DFT results

| compound | space group | functional | remark | ΔH_mix relative to BeZnTe2 (Pmc21) and BeZnSe2 (Pmc21) [meV per atom] |
|---|---|---|---|---|
| BeZnTeSe | Pmc21 | PBEsol+D3(BJ) | doubtful: it includes the strain energy of another functional's geometry | 36.31 |
| Be2Zn2TeSe3 | Pm, No. 6 | HSE06 | doubtful: it includes the strain energy of another functional's geometry | 35.34 |